According to r²SCAN+SOC, CdHg2STe2 (P3m1) (remark: doubtful: it includes the strain energy of another functional's geometry) has a formation energy per atom of -0.36 eV/atom.
At the GGA-PBEsol level, D03 Fe3Ga (Fm-3m) (+2.25% shear strain between [001] and [110]) shows a density of states within about 0.2 eV of the Fermi energy of 0.822 states/eV per atom, a mean Fermi speed of 2.533 10⁵ m/s, a spin polarisation near the Fermi level of -38.92 %, a largest single-site spin moment (m_max) of 2.410 μB, a total energy per atom referenced to zero strain of 2.744 meV atom⁻¹ and a shearing stress (τ) of 3.450 GPa. When unstrained Fe3Ga (Fm-3m) is measured, the ordered moment is 1.5 μB (for Fe, 298 K, site A).
At the PET-MAD-S 1.6 (machine-learned potential) level, the palladium thallium fluoride PdTl2F6 (Fm-3m) (-0.75% uniaxial strain along [110]) shows a cell volume per atom of 17.4 A^3/atom.
According to GGA-PBEsol, In5P4As (R3m) (remark: doubtful: the gap is so narrow that the bands may be inverted) has a harmonic mean of the directional hole effective masses of 0.072 m_0.